Simulation summary

formula; system; theory; remark; result
Si vacancy near the SiO2/Si0.5Ge0.5(001) interface (Si0.5Ge0.5 strained to Si); 0.9 Å into the Si0.5Ge0.5 from interface 1, at a site bonded to 1 Ge + 2 O + 1 Si; TASK; "one site in one model; one charge is only metastable; the defect moves or rebonds away from this site; the same calculation in HSE06 missed its lab check"; transition level above valence band of Si0.5Ge0.5 (-1/-2) 1.96 eV
pristine (10-10)-oriented slab of wurtzite-phase ZnO; F atom (bonded to 3 Zn of the surface) of the adsorbed product of the step WF5* → WF4* + F* (earlier: WF6 dissociates at its bond to F), coverage 0.75 per nm²; r2SCAN ΔSCF on r2SCAN+rVV10 geometries; "its lab check passed, but had no case like this; the product may have lower forms"; core-level F 1s binding energy (from the vacuum level of the adsorbate-free surface, calibrated to one measured line) 690.22 eV